DFT results

GeSi5 (P3m1), at 1 GPa by r²SCAN -> lowest optical phonon at the zone centre (negative if imaginary) 90.03 cm⁻¹, mean lattice thermal conductivity at 300 K 74.69 W/(m K), lattice thermal conductivity across the c axis at 300 K 84.20 W/(m K), lattice thermal conductivity along the c axis at 300 K 55.69 W/(m K), mean lattice thermal conductivity at 300 K with a single isotope of each element 84.73 W/(m K)
tetragonal CdAg2SiTe4 (I-42m, #121), on the lattice of Ag2ZnSiTe4 by SevenNet-l3i5 (machine-learned potential) -> lowest optical phonon at the zone centre (negative if imaginary) 17.99 cm⁻¹
Mo3TiC2Sn2 (P3m1) by PBEsol -> lowest optical phonon at the zone centre (negative if imaginary) 64.75 cm⁻¹, resistivity from phonons at 300 K (in the basal plane) 25.25 μΩ cm, resistivity from phonons at 300 K (along c) 55.63 μΩ cm, electron-phonon coupling constant λ 0.489, electrons' mean free path at 300 K 4.871 nm
orthorhombic Ag3AuCu2Sn2 intermetallic (Amm2, #38) by SevenNet-0 (machine-learned potential) -> lowest optical phonon at the zone centre (negative if imaginary) 26.08 cm⁻¹
trigonal PbSnSi2Se6 (P312, #149) by rVV10 -> lowest optical phonon at the zone centre (negative if imaginary) 26.73 cm⁻¹
rhombohedral NaLiSe (sodium lithium selenide) (R-3m, #166) by MACE-MPA-0 (machine-learned potential) -> lowest optical phonon at the zone centre (negative if imaginary) -53.28 cm⁻¹
orthorhombic ordered Ba0.25Ca0.75S (Cmmm, #65) by r²SCAN -> lowest optical phonon at the zone centre (negative if imaginary) 91.34 cm⁻¹, mean electronic relative permittivity 4.588, long-wavelength refractive index (mean over directions) 2.142
orthorhombic La2AgSi (lanthanum silver silicide) (Pmmm, #47) by MACE-MPA-0 (machine-learned potential) (remark: doubtful: it relaxed to a cell whose proportions differ from the given one's by over 8%) -> lowest optical phonon at the zone centre (negative if imaginary) 51.05 cm⁻¹
orthorhombic K2PtSe2 (potassium platinum selenide) (Immm, #71), +2.25% shear strain between [100] and [010] by PBEsol -> lowest optical phonon at the zone centre (negative if imaginary) 63.68 cm⁻¹, mean electronic relative permittivity 6.258, long-wavelength refractive index (mean over directions) 2.502
triclinic H2GaBr5 (P1, #1) by r2SCAN+D3(BJ) -> lowest optical phonon at the zone centre (negative if imaginary) 32.01 cm⁻¹
Ag2ZnGeTe4 (I-42m) by LDA -> lowest optical phonon at the zone centre (negative if imaginary) 34.83 cm⁻¹
tetragonal VIr2Rh intermetallic (P4/mmm, #123), +2% biaxial strain in the (110) plane, other dimensions held by HSE06 -> lowest optical phonon at the zone centre (negative if imaginary) 15.60 cm⁻¹
In4Ga2As3Sb3 (P3m1), +0.5% uniaxial strain along [1-100] by r²SCAN -> lowest optical phonon at the zone centre (negative if imaginary) 25.77 cm⁻¹
cubic V3In intermetallic (Pm-3n, #223), at 6 GPa by r²SCAN -> lowest optical phonon at the zone centre (negative if imaginary) 81.97 cm⁻¹
orthorhombic CdCu2GeS2Se2 (Fmm2, #42) by HSE06 -> lowest optical phonon at the zone centre (negative if imaginary) 55.07 cm⁻¹
monoclinic Ca3Zn2P4 (calcium zinc phosphide) (C2/m, #12) by PBEsol -> lowest optical phonon at the zone centre (negative if imaginary) 102.3 cm⁻¹